Simulation summary

wurtzite ZnO (P63mc), N on O's site next to S on O's site, charge +2, spin 1/2, about C1 symmetry, nucleus: Zn with 3 O at 1.95 to 1.97 Å and 1 N at 2.05 Å, 2.05 Å from the atom with the most spin by HSE06 (remark: the isotropic part lacks core polarization) -> zinc-67 hyperfine interaction along the principal axis of weakest coupling -7.61 MHz, intermediate-magnitude principal value of the ⁶⁷Zn hyperfine tensor -10.4 MHz, principal component of A(⁶⁷Zn) with the largest absolute value -11.5 MHz